Computed values

r2SCAN+rVV10 gives MeOH adsorbed on bare tetragonal SrTiO3(001), TiO2-ended (coverage 0.83 per nm², intact) (remark: the real surface's reconstruction is left out) an adsorption energy E_ads (negative = exothermic) of -1.13 eV.

DFT-r2SCAN gives titanium interstitial in amorphous Al₂O₃ (charge 0, mean over cells' lowest sites) (remark: not checked against measurements; a learned potential made the glass; charge or spin leaves the guest in some cells) a solution energy with respect to elemental bulk Ti of 2.01 eV and a dissolution energy with respect to a free Ti atom of -2.64 eV.

DFT-r2SCAN gives the recoil ejection of SiI from the surface of Si(100)-(2×1):H surface (one H per dimer atom) after substitution of I for H at 3.4 sites/nm² (kick along the outward normal to the group SiI as a whole, which has 3 Si-Si bonds to the surface and whose Si lies 2.27 Å below the highest atom, 1.18 nm² cell at 0 K) (remark: on a coarse k-mesh that may miss the band edges) a theoretical Eg (slab, before recoil) of 1.65 eV.

r2SCAN+rVV10 predicts that the reaction Ge-Se + H2S → Ge-SH + H-Se of one molecule with one Ge-Se bond in GeSe₂ (amorphous) (at one 2.36 Å bond picked as typical, with the attacked Ge bonded to 4 Se, and the leaving Se to 2 Ge at an angle of 102° to the bond) (remark: this method missed its lab check on reaction energies; a learned potential made the glass) has a reaction energy relative to the gas-phase molecule and the pristine glass (negative = exothermic) of 0.58 eV.

r2SCAN ΔSCF on HSE06 geometries predicts that an O atom (bonded to 2 Si at 1.65 Å with an angle of 125°; 2.5 Å from the defect's centre; 1.4 Å into the Si0.75Ge0.25 from the interface) at interstitial H (charge 0; spin moment 1 μB; 0.6 Å into the amorphous SiO2 from the interface) in a stack of SiO₂ on Si₀.₇₅Ge₀.₂₅(001) biaxially strained to the Si lattice constant (remark: atoms' shifts narrowly missed their lab check; one small model of the interface; the alloy is an ordered stand-in; the mean of any spin-split line; includes a wider rearrangement of the stack) has an O 1s BE shift vs. the same atom without the defect of 0.30 eV.

PBEsol on HSE06 geometries predicts that Hf on Al's site next to interstitial H in wurtzite AlN (P63mc) (charge +1, spin 1/2, about Cs symmetry, nucleus: Al with 4 N at 1.88 to 1.90 Å, 3.63 Å from the atom with the most spin) (remark: this charge is never the stable one) has an atomic spin population (Voronoi partitioning) of 0.005 electrons.

r2SCAN with half a core hole gives an O atom (neighbours Ga at 1.86 Å (which has 5 O), Ga at 1.89 Å (3 O), In at 2.11 Å (5 O); 2.44 Å from the defect) at an O vacancy (charge 0; the missing O was bonded to 3 Ga; nearest metals Ga at 1.4 Å, Ga at 1.6 Å, Ga at 2.8 Å, Ga at 3.2 Å and Ga at 3.4 Å) in amorphous indium gallium oxide with an atomic In:Ga ratio of 1:5 (1 eV broadening, energy scale calibrated to ZnO's measured peak) (remark: not checked against measurements; a learned potential made the glass) an O K-edge absorption cross section at the 1st of 4 peaks of 1.05 Mb, a X-ray absorption cross-section σ at the 2nd of 4 O K-edge peaks of 0.95 Mb, a maximum cross-section of the 3rd of 4 peaks in the O K-edge absorption spectrum of 0.86 Mb and a photoabsorption cross-section σ at O K-edge peak 4 of 4 of 0.50 Mb.

DFT-r2SCAN predicts that BAs (F-43m) with Te on 3.12% of the As sites (1.1×10²¹ cm⁻³) (periodic array of neutral dopants, at the undoped r2SCAN lattice) (remark: the same calculation in HSE06 missed its lab check) has a spin–orbit coupling (SOC) correction to the optical mass for rigid-band filling of the pure host to the same electron density of 0.0 %.

r2SCAN ΔSCF on r2SCAN+rVV10 geometries gives a surface O atom (bonded to Si, and to Nb of the adsorbate; 0.5 Å below the adsorbate-free surface's top heavy atom) beside the adsorbed product of the step O-H* + O-NbF4* → (O)2NbF3* + HF (earlier: NbF5 monomer binds at O-H and loses F as HF) on amorphous SiO₂ surface with OH at an areal density of 4.1 nm⁻² (coverage 0.69 per nm²) (remark: its lab check passed, but had no case like this; one small patch, and a learned potential made the glass; the surface is metastable, as it has a lower form; the product may have lower forms) a binding energy Eb of the oxygen 1s level with respect to the vacuum level of the surface without adsorbates (calibrated to one measured line) of 537.48 eV, a XPS chemical shift of O 1s from the substrate component of -0.72 eV, an initial-state O 1s chemical shift referenced to the substrate signal of -0.16 eV and an O 1s core-level shift from the substrate line (final-state part only) of -0.56 eV.

harmonic transition-state theory on optB88-vdW//rev-vdW-DF2 gives the HfSi(210) surface reaction SiClI₃* → SiClI₂* + I* (Si-terminated slab, cell edges b < c < a) (remark: the same calculation in rev-vdW-DF2 missed its lab check on barriers; an adsorbate has partly split; a pose with a barely broken bond is lower; it probably has a faster way to split) a log₁₀ of the forward rate constant kf (s⁻¹) at 200 °C of 12.3, a log₁₀ of the forward rate constant kf (s⁻¹) at 300 °C of 12.3 and a log₁₀ of the forward rate constant kf (s⁻¹) at 400 °C of 12.3.

PBEsol on r2SCAN geometries gives vacancy-mediated migration of Si in OsAl (Pm3̄m, #221) (on Al's site, paired with a vacancy of Al, rich limits set by the pure elements or spontaneous vacancies, ignoring other compounds) (remark: the same calculation in r2SCAN missed its lab check; an upper bound; diffusion in real samples may be far faster) a Q with thermal equilibrium vacancies (Os-rich limit) of 6.03 eV and a Q with thermal equilibrium vacancies (Al-rich limit) of 6.74 eV.

PBEsol on rescaled r2SCAN geometries gives a freestanding 0.48-nm-thick (110)-oriented thin film of ZrSi₂ (Cmcm, #63) (8 atomic layers, both faces Si-terminated and cut 0.37 Å above the next Si layer) (remark: partly reconstructed from the ideal cut) a N(EF) of 0.322 states/(eV atom).

r2SCAN on HSE06 geometries predicts that the Ge-Hf pair (Ge_Al–Hf_Al) in alpha-Al₂O₃ (charge +1, spin 1/2, about C3 symmetry, nucleus: Hf with 6 O at 2.03 to 2.06 Å, part of the defect, 2.78 Å from the atom with the most spin) (remark: this charge is never the stable one) has an atomic spin population (Voronoi partitioning) of 0.021 electrons.

ωB97M-V//r2SCAN+rVV10 gives the reaction Zr(CH3COO)2* + 2 F* → ZrF2(CH3COO)2(g) at the added Zr atom (originally bonded to 6 F) on β-ZrF₄(100) plus one ZrF₄ formula unit (1.54 nm² cell) (remark: not checked against measurements) an energy to desorb the etch product of 3.22 eV.

DFT-r2SCAN predicts that GaSb (F4̄3m, #216) (in compression along [111], other stresses relaxed) (remark: past the first instability in r2SCAN) has an ε_trans (⊥ load, ⊥ [11̄0]) at ε_axial = −16% of 4.7 %, an ε_trans (⊥ load, ⊥ [11̄0]) at ε_axial = −18% of 5.4 % and an ε_trans (⊥ load, ⊥ [11̄0]) at ε_axial = −20% of 6.4 %.

HSEsol gives the Ca-H pair (Ca_La–Hᵢ) in rhombohedral perovskite LaAlO₃ (in its lowest form at each charge) (remark: rough, as the host's stress is far from linear; not checked against measurements) a relaxation volume in charge state +1 with the Fermi level at the valence band maximum of 1.8 Å³ and a trace of the relaxation volume tensor for q = +1, EF at the CBM of 0.0 Å³.